{"formula": "Li₃NaK₈P₄", "sg": "Imm2", "xc": "MS0", "calculated minimum direct energy gap [eV]": 1.169}
{"formula": "In₄Ag₃CdLa₄Mg₄", "sg": "P4̄3m", "xc": "DFT (r2SCAN)", "Voigt-Reuss-Hill Poisson ratio ν_VRH": 0.364, "longitudinal wave velocity of the polycrystalline aggregate [km/s]": 3.496, "transverse elastic wave velocity in the polycrystal [km/s]": 1.619, "elastic-constant Debye temperature TD [K]": 185.1}
{"formula": "Cd₃Pd₄", "sg": "R3̄", "xc": "hybrid DFT (HSE06)", "average volume per atom [Å3/atom]": 16.8}
{"formula": "C8H8O2Te2", "sg": "P-1", "xc": "rVV10", "formation energy [eV atom⁻¹]": -0.14}
{"formula": "Sn₄SSe₂Te", "sg": "P4/mmm", "xc": "DFT (r2SCAN)", "average volume per atom [Å3/atom]": 27.9}
{"formula": "CuMg₂As₂O₈", "sg": "P1̄", "xc": "MS-B86bl", "maximum local spin moment [μB]": 0.675}
{"formula": "C₁₈H₁₆Cl₂N₄O₂Se₂", "sg": "P1̄", "xc": "MGGAC", "mh* (harmonic average over directions) [m_e]": 5.124}
{"formula": "V₅W₄Nb", "sg": "P4/mmm", "xc": "DFT-PBEsol", "remark": "without LO-TO splitting", "maximum zone-center phonon frequency (no LO-TO splitting) [cm^-1]": 321}
{"formula": "Rh₂Cr", "sg": "Pnma", "xc": "DFT (r2SCAN)", "lowest ω_opt(Γ) (< 0 if imaginary) [cm^-1]": 109.1}
{"formula": "Hf2OCl5", "sg": "I4/mmm", "case": "+2% biaxial strain in the (001) plane, other dimensions held", "xc": "mBEEF", "N(E) within ~0.2 eV of EF [states/eV per atom]": 0.360}
{"formula": "PbF4", "sg": "C2/c", "xc": "evGW0@PBEsol", "calculated minimum direct energy gap [eV]": 3.273}
{"formula": "ZnMn₆Ge", "sg": "P6̄m2", "xc": "MACE-MPA-0 (machine-learned potential)", "formation energy [eV atom⁻¹]": -0.01}
{"formula": "Zn₃Ta", "sg": "I4/mmm", "xc": "DFT (r2SCAN)", "remark": "without LO-TO splitting", "maximum zone-center phonon frequency (no LO-TO splitting) [cm^-1]": 216}
{"formula": "Ni2AuZn", "sg": "P4/mmm", "xc": "PET-OMat-S (machine-learned potential)", "lowest ω_opt(Γ) (< 0 if imaginary) [cm^-1]": 102.4}
{"formula": "VPO₅", "sg": "P4/nmm", "case": "P4/nmm before relaxation", "xc": "PET-OMAD-S (machine-learned potential)", "G_VRH [GPa]": 31.59, "E_Hill [GPa]": 78.45, "elastic stiffness coefficient c11 [GPa]": 241.1, "elastic stiffness coefficient c12 [GPa]": 89.98, "elastic stiffness coefficient c13 [GPa]": 15.49, "elastic stiffness coefficient c33 [GPa]": 18.80}
{"formula": "C4H5F3O3", "sg": "P-1", "case": "at 6 GPa", "xc": "HSE06+D3", "unit cell dimension a [angstrom]": 5.562, "b-axis length [angstrom]": 5.600, "c-axis lattice parameter [angstrom]": 8.714, "crystallographic density Dx [g/cm³]": 2.240, "avg. NN distance rNN [angstrom]": 1.168}
{"formula": "Sn₄Ge₂S₃Te₃", "sg": "P3m1", "xc": "DFT (LDA)", "remark": "doubtful: it includes the strain energy of another functional's geometry", "formation energy [eV atom⁻¹]": -0.28}
{"formula": "NiGe₂", "sg": "C2/m", "case": "+3% axial strain in the [100] direction", "xc": "WC", "N(E) within ~0.2 eV of EF [states/eV per atom]": 0.355}
{"formula": "Ga₅RuU", "sg": "P4/mmm", "xc": "PBEsol+SOC", "remark": "not the ground state", "N(E) within ~0.2 eV of EF [states/eV per atom]": 0.914, "maximum local spin moment [μB]": 0.845, "maximum absolute m_orb over all atomic sites [μB]": 0.919}
{"formula": "Al₂InSc₂N₅", "sg": "P1̄", "xc": "DFT (r2SCAN)", "formation energy [eV atom⁻¹]": -1.34}
{"formula": "NbSi", "sg": "Cmmm", "xc": "DFT (LDA)", "calculated electronic band gap [eV]": 0.00}
{"formula": "TiHf₂O₅", "sg": "Cmc2₁", "case": "2 GPa", "xc": "r²SCAN+D3(BJ)", "net magnetization [Bohr magnetons per atom]": 0.25}
{"formula": "UAsSe", "sg": "P4/nmm", "xc": "rVV10", "formation energy [eV atom⁻¹]": -1.02}
{"formula": "LaIrSbO6", "sg": "P312", "case": "-1.5% biaxial strain in the (0001) plane", "xc": "MACE-MPA-0 (machine-learned potential)", "average volume per atom [Å3/atom]": 14.0}